Computed values

With DFT-r2SCAN, we obtain for the N-decorated Σ5(001) twist GB in fcc-Ir (areal solute density 1.35 atoms/nm²) (remark: this method missed its lab check) a most negative segregation energy among the sites, from the most stable site in bulk Ir (negative = attractive) of -1.57 eV.